* BN (F-43m), (Hᵢ + v(B)) complex, 0 charge state, spin-1, near-C_3v symmetry: PBEsol on HSE06 geometries sum of B atomic spin populations 0.04 electrons, sum of H atomic spin populations 0.04 electrons, sum of N atomic spin populations 1.92 electrons
* α-quartz SiO2 (P3221), B on Si's site next to Hf on Si's site, charge 0, spin 1/2, about C1 symmetry: r²SCAN on HSE06 geometries sum of B atomic spin populations -0.01 electrons, sum of Hf atomic spin populations 0.00 electrons, sum of O atomic spin populations 1.01 electrons, sum of Si atomic spin populations 0.00 electrons